Experimentally, FeAl (Pm-3m) has a density of 5.56 g/cm³ and a = 2.91 Å (B2). At the PBE level, FeAl [Pm-3m] shows a crystallographic density D_x of 5.795 g/cc, an average nearest-neighbour interatomic distance of 2.489 angstrom, a length of lattice vector a of 2.874 angstrom and a ⟨d⟩ from the Al site to its 12 NNs of 2.617 angstrom.
At the LDA level, the Fe-Ir-Al compound Fe2IrAl [#123] (remark: doubtful: it includes the strain energy of another functional's geometry) shows a ΔE_f of -0.2 eV/atom.
At the r2SCAN level, the hafnium zirconium oxide HfZrO4 [#7] (+1% biaxial (010) strain at constant perpendicular cell length) shows a strain-induced change in total energy of 2.952 meV per atom and an average in-plane stress (tensile positive) of 4.072 GPa.
According to PBEsol, anduoite (RuAs2) has a Debye temperature derived from elastic moduli of 478.6 K.